CaLa2O2, (101) surface slab, about 12 Å thick (on the ordered crystal's own axes), with Nd for the outermost La / PBEsol / D(E) averaged from about 0.2 eV below to about 0.2 eV above EF 1.393 states/eV per atom / degree of spin polarisation around EF 44.42 % / maximum local spin moment 3.133 Bohr magnetons
MoCo3Ni4 (space group I4/mmm), (100) surface, 8.7 Å film / PBEsol / D(E) averaged from about 0.2 eV below to about 0.2 eV above EF 1.262 states/eV per atom / degree of spin polarisation around EF -38.11 % / maximum local spin moment 1.877 Bohr magnetons